{"formula": "Sn3Si5", "sg": "I-42m", "xc": "GW (G₀W₀@r2SCAN)", "calculated band-gap energy [eV]": 1.00}
{"formula": "CaCo2Si2", "sg": "I4/mmm", "case": "in the CaAg2Si2 lattice", "xc": "r²SCAN", "direction-averaged ρλ [10⁻¹⁶ Ω m²]": 14.19, "ρλ figure of merit for basal-plane transport [10⁻¹⁶ Ω m²]": 12.14, "out-of-plane (c-axis) ρλ product [10⁻¹⁶ Ω m²]": 21.41}
{"formula": "Rh2PdAl", "sg": "I4/mmm", "xc": "GGA-PBEsol", "remark": "without LO-TO splitting", "top zone-centre optical mode [1/cm]": 268}
{"formula": "Hg3Zn3Se5Te", "sg": "P3m1", "xc": "GGA-PBEsol", "G_VRH [GPa]": 18.09, "VRH-averaged elastic modulus E [GPa]": 48.78, "elastic modulus C11 [GPa]": 75.51, "elastic modulus C12 [GPa]": 42.95, "elastic modulus C13 [GPa]": 36.75, "elastic modulus C33 [GPa]": 100.5}
{"formula": "RbCrS2", "sg": "R3m", "case": "(10-10)-plane biaxial strain: +1%", "xc": "revTPSS", "calculated band-gap energy [eV]": 1.40}
{"formula": "MgSn5", "sg": "P-6m2", "xc": "mBEEF", "volume per atom [Å³/atom]": 25.4}
{"formula": "PdPtGeSi", "sg": "Pmc21", "xc": "MACE-MPA-0 (machine-learned potential)", "bulk modulus B [GPa]": 146}
{"formula": "Cd4Bi2O", "sg": "I4/mmm", "xc": "GGA-PBEsol", "remark": "without LO-TO splitting", "top zone-centre optical mode [1/cm]": 258}